Calculated properties

| formula | symmetry | system | functional | remark | result |
|---|---|---|---|---|---|
| In5Ga3P4As4 | P3m1 | - | DFT-r2SCAN | doubtful: the cell may not be fully relaxed | a-axis lattice constant 4.123 Å; cell length c 27.19 Å |
| monoclinic titanium palladium sulfide Ti₄PdS₈ | C2/m | P_S defect (site 1 of 3), 1 in 16 | DFT-r2SCAN | - | a-axis lattice constant 11.74 Å; lattice parameter b 6.897 Å; cell length c 8.228 Å; mean dopant-site bond length (CN = 4) 2.426 Å; ΔV/V (per-atom volumes) -0.071 % |